Calculated properties

We ran DFT-r2SCAN on Ca2Ni12As7 (P-6) and found that its E_form is -0.49 eV per atom.
When KCeAuTe3 (P21/m) is calculated with r²SCAN+rVV10, the E_form is -1.07 eV per atom.
When ordered ZnGa0.5Al2.5 (Cmcm) is calculated with DFT-r2SCAN, the E_form is 0.09 eV per atom.
When Ca3AgAu3 (Imm2) is calculated with DFT-r2SCAN, the E_form is -0.69 eV per atom.
We ran r²SCAN+rVV10 on ThBiSb (P4/nmm) and found that its E_form is -0.84 eV per atom.
We ran DFT-r2SCAN on ErCoGe (Pnma) and found that its E_form is -0.67 eV per atom.
We ran r²SCAN+U+rVV10 on NaLi2MnBr6 (P1) and found that its E_form is -1.37 eV per atom.
We ran DFT-r2SCAN on Ba6NiAu3 (P21/c) and found that its E_form is -0.45 eV per atom.
We ran r²SCAN+rVV10 on Ni3IrTe8 (C2/m) and found that its E_form is -0.26 eV per atom.
When LuAgSe2 (P-3m1) is calculated with DFT-r2SCAN, the E_form is -1.35 eV per atom.
When Y2Pt6P (R-3m) is calculated with DFT-r2SCAN, the E_form is -1.10 eV per atom.
We ran DFT-r2SCAN on HfPtCu (Cmcm) and found that its E_form is -0.82 eV per atom.
We ran DFT-r2SCAN on MgV2Ga4 (I4/mmm) and found that its E_form is -0.28 eV per atom.
When NaSrZn2F8 (I-4) is calculated with DFT-r2SCAN, the E_form is -2.79 eV per atom.
When BaSr2BiO6 (P21/c) is calculated with DFT-r2SCAN, the E_form is -2.14 eV per atom.
We ran DFT-r2SCAN on CaYCo4Ge4 (P4/mmm) and found that its E_form is -0.47 eV per atom.
When VMo2Si6 (C222) is calculated with DFT-r2SCAN, the E_form is -0.45 eV per atom.
When Rb3Ag4Br9 (R-3m) is calculated with r²SCAN+rVV10, the E_form is -0.98 eV per atom.
When ordered SrZn2Sn0.5Si1.5 (P-4m2) is calculated with DFT-r2SCAN, the E_form is -0.33 eV per atom.
We ran DFT-r2SCAN on YFe2C2 (I4/mmm) and found that its E_form is -0.07 eV per atom.
We ran r²SCAN+U+rVV10 on SrAg2MnCl6 (R-3) and found that its E_form is -1.54 eV per atom.
We ran r²SCAN+U+rVV10 on RbAgCoCl6 (C2) and found that its E_form is -0.98 eV per atom.
When Ni14RhCu (Amm2) is calculated with DFT-r2SCAN, the E_form is 0.04 eV per atom.
When ordered K1.5Na0.5NpO3 (C2/c) is calculated with r²SCAN+U, the E_form is -2.66 eV per atom.
We ran DFT-r2SCAN on Mg2IrIn (I-4m2) and found that its E_form is -0.32 eV per atom.
When Y2FeCu (Amm2) is calculated with DFT-r2SCAN, the E_form is -0.02 eV per atom.
We ran DFT-r2SCAN on LiNd2Si2 (P4/mbm) and found that its E_form is -0.67 eV per atom.
We ran r²SCAN+U on HgFeF6 (P-1) and found that its E_form is -1.94 eV per atom.
When Na2Mn2SiSe6 (C2/m) is calculated with DFT-r2SCAN, the E_form is -0.84 eV per atom.
When IrPt2 (I4/mmm) is calculated with DFT-r2SCAN, the E_form is 0.08 eV per atom.
We ran DFT-r2SCAN on YOsB4 (Pbam) and found that its E_form is -0.63 eV per atom.
We ran r²SCAN+rVV10 on KAuSe (Cmcm) and found that its E_form is -0.80 eV per atom.